Calculated properties

formula & case & method & remark & quadrupole coupling C_Q of ⁶⁷Zn [MHz] \\
\hline
melt-quenched amorphous InGaZnO4 (quench rate 270 K/ps) & Zn atom (bonded to 4 O at 1.89 to 2.11 Å) (the 3rd highest in coupling of 3 such), no defects, quench #8 & LAK on r2SCAN geometries & such values missed their lab check; a learned potential made the glass & -29.5 \\